First-principles data

According to r2SCAN meta-GGA, HfPdAg [I4mm] has a magnetic moment of 0.00 μB/atom.
According to r2SCAN meta-GGA, CaSi₂Y [Pmmn] has a magnetic moment of 0.00 μB/atom.
According to r2SCAN+D4, ScSiTe [P4/nmm] has a magnetic moment of 0.00 μB/atom.
According to r2SCAN meta-GGA, sodium orthovanadate [R3c] has a magnetic moment of 0.00 μB/atom.
According to r2SCAN meta-GGA, SmHo2Ni2 [C2/m] (remark: 4f moments left out) has a magnetic moment of 0.06 μB/atom.
At the r2SCAN meta-GGA level, Al₂BaMg₂N₄ [Cm] shows a magnetic moment of 0.00 μB/atom.
According to r2SCAN meta-GGA, AcO₄RbTi [P2₁/c] has a magnetic moment of 0.00 μB/atom.
According to DFT (PBE), BaCa3Au4 [P4/mmm] has a magnetic moment of 0.00 μB/atom.